| formula | system | functional | remark | result |
|---|---|---|---|---|
| bare amorphous HfO2 substrate | reaction Hf(NMe2)4 → Hf(NMe2)3* + NMe2* (Hf(NMe2)4 = tetrakis(dimethylamido)hafnium), 1.19 nm² cell | optB88-vdW//r²SCAN+rVV10 | r2SCAN+rVV10 missed its lab check on barriers; one patch of a glass that a learned potential made; other bonds change too; the adsorbed molecule has a nearly broken bond | activation energy Ea referenced to the adsorbed state 0.34 eV |
| Si(110), with one H on each top Si atom | reaction Si-H* + B2H6 → Si-B2H5* + H2, 1.25 nm² cell | rev-vdW-DF2//r²SCAN+rVV10 | r2SCAN+rVV10 missed its lab check on barriers; a lower path may exist | activation energy Ea referenced to the adsorbed state 1.68 eV; ΔETS (vs. separated reactants) 1.49 eV |
| α-cristobalite SiO2(101) with 4.9 single silanols per nm² | reaction O-H* + SiPh(OMe)3 → O-Si(OMe)3* + C6H6 (first ligand exchange), 1.63 nm² cell | rev-vdW-DF2//r²SCAN+rVV10 | r2SCAN+rVV10 missed its lab check on barriers | Ea (relative to the adsorbed state) 1.60 eV; relative energy of the transition state (zero = separated reactants) 0.58 eV; activation energy of the reverse reaction starting from the adsorbed products 2.57 eV; effective energy barrier including the desorption step (largest climb from any state to any later state) 1.60 eV |
| a-Si3N4 with 4.3 NH2/nm² and 4.3 NH/nm² | reaction N-H* + Ru(cymene)(chd) → N-Ru(cymene)(chd·H)* (Ru(cymene)(chd) = (1,3-cyclohexadiene)(p-cymene)ruthenium) at a full inhibitor layer of acetylacetone (enol) (bound by Hacac + NH2* → C5H7O2* + NH3; 3.4 per nm²), less one molecule per cell,, 1.16 nm² cell | r²SCAN+rVV10 | not checked against measurements; a higher saddle may lie on the way; a spectator ligand has slipped on or left its metal; crowded by its periodic images; from a constrained structure, not a true saddle; its edge-sharing tetrahedra may be unusually reactive; one patch of a glass that a learned potential made; the slab has a lower form | activation energy Ea referenced to the adsorbed state 4.83 eV |
| amorphous TiO2 with 4.1 OH per nm² | reaction C5H13O3Si* + H* → C5H14O3Si at a full inhibitor layer of trimethoxy(propyl)silane (bound by Si(nPr)(OMe)3 + H* → SiC5H13O2* + CH4O; 2.0 per nm²), 1.46 nm² cell | optB88-vdW//r²SCAN+rVV10 | r2SCAN+rVV10 missed its lab check on layers' densities and losses; one patch of a glass that a learned potential made | activation energy barrier 0.80 eV; ΔE_rxn to the adsorbed products 0.76 eV; reaction energy after desorption of the gaseous product 2.69 eV; desorption energy of the gaseous by-product 1.93 eV |
| clean (110) surface of tungsten | reaction HBpin → C6H12BO2* + H* (by C-H scission; HBpin = pinacolborane), 1.13 nm² cell | optB88-vdW//r²SCAN+rVV10 | r2SCAN+rVV10 missed its lab check on barriers | activation energy Ea referenced to the adsorbed state 0.70 eV; ΔETS (vs. separated reactants) -1.11 eV |
| otherwise H-terminated 4H-SiC(000-1) | reaction PH2* → PH* + H* (decomposition of an adsorbed fragment; the group's H moves to a surface C atom that is two bonds from its site) at two neighbouring top atoms (C-PH2 and bare C), 0.98 nm² cell | rev-vdW-DF2//r²SCAN+rVV10 | r2SCAN+rVV10 missed its lab check on barriers | reaction barrier 0.40 eV; activation energy for the back reaction 1.36 eV |
| amorphous Al2O3 with 7.2 OH per nm² | reaction C5H7O2* + H2 → Hacac + H* at a full inhibitor layer of acetylacetone (enol) (bound by Hacac + OH* → C5H7O2* + H2O; 3.6 per nm²), 1.11 nm² cell | optB88-vdW//r²SCAN+rVV10 | r2SCAN+rVV10 missed its lab check on layers' densities and losses; one patch of a glass that a learned potential made; the slab has a lower form | activation energy Ea referenced to the adsorbed state 1.82 eV; ΔETS (vs. separated reactants) 1.64 eV; energy change of reaction from isolated reactants to adsorbed products 1.59 eV; overall reaction energy, separated reactants to separated products 2.22 eV; desorption energy of the gaseous by-product 0.63 eV |
| Cl-covered Ge(111) | reaction SiH4(g) + Cl* → H* + SiH3Cl(g) (exchange with a surface group; the two bonds swap partners) at a surface Ge atom, 1.25 nm² cell | RPBE//r²SCAN+rVV10 | not checked against measurements | Ea (relative to the adsorbed state) 2.18 eV; relative energy of the transition state (zero = separated reactants) 2.25 eV; activation energy of the reverse reaction starting from the adsorbed products 2.55 eV; effective energy barrier including the desorption step (largest climb from any state to any later state) 2.25 eV |
| otherwise H-covered Si(001)-2×1 | reaction Ge2H6(g) → GeH3* + GeH3* (dissociative adsorption; GeH3 goes to the Si atom and GeH3 to the Ge atom) at the two atoms of one dimer (bare Si and bare Ge), 2.36 nm² cell | rev-vdW-DF2//r²SCAN+rVV10 | r2SCAN+rVV10 missed its lab check on barriers; a lower path may exist | Ea (relative to the adsorbed state) 0.69 eV; relative energy of the transition state (zero = separated reactants) 0.18 eV; ΔE‡_overall, largest rise from any state to a subsequent one 0.69 eV |
| amorphous InGaZnO4 with a surface OH concentration of 6.9 per nm² | reaction O-Ta(NtBu)(NEt2)2* + H2O → O-Ta(NtBu)(NEt2)(OH)* + HNEt2 (co-reactant's ligand exchange; following O-H* + Ta(NtBu)(NEt2)3 → O-Ta(NtBu)(NEt2)2* + HNEt2; the grafted Ta is bonded to two O of the surface), 1.16 nm² cell | ωB97M-V//r²SCAN+rVV10 | r2SCAN+rVV10 missed its lab check on barriers; a higher saddle may lie on the way; one patch of a glass that a learned potential made; the reference surface relaxed to a lower form | Ea (relative to the adsorbed state) 0.88 eV; relative energy of the transition state (zero = separated reactants) -0.04 eV; activation energy of the reverse reaction starting from the adsorbed products 0.81 eV |
| pristine (100) surface of TiN | reaction Mo(cht)(CO)3 → C10H7MoO3* + H* (by C-H scission, with the H going to the surface's N; Mo(cht)(CO)3 = tricarbonyl(cycloheptatriene)molybdenum), 1.16 nm² cell | rev-vdW-DF2//r²SCAN+rVV10 | r2SCAN+rVV10 missed its lab check on barriers; the adsorbed molecule has a nearly broken bond | activation energy Ea referenced to the adsorbed state 1.80 eV |